First-principles data

Compound, Symmetry, Method, Remark, Elastic stiffness c11 [GPa], Elastic stiffness c12 [GPa], Elastic stiffness c13 [GPa], Elastic stiffness c33 [GPa], Elastic stiffness c44 [GPa]
Ni3Cu2Ga, "P-3m1, trigonal", PET-OMat-S (machine-learned potential), doubtful: the cell is unstable against strain in DFT, 287.6, 131.2, 87.61, 326.1, 37.44
FrPbCO3F, "P-6m2, hexagonal", PET-MAD-S 1.6 (machine-learned potential), -, 52.96, 57.49, 29.40, 73.23, 15.61
SrCo2N2, "I4/mcm, tetragonal", PET-OMat-S (machine-learned potential), doubtful: the cell is unstable against strain in DFT, 260.1, 288.3, 18.99, 98.10, 15.01
PdNiP, "P4/nmm, tetragonal", DFT (PBEsol), doubtful: the cell is unstable against strain in DFT, 209.3, 174.2, 177.2, 316.1, 13.02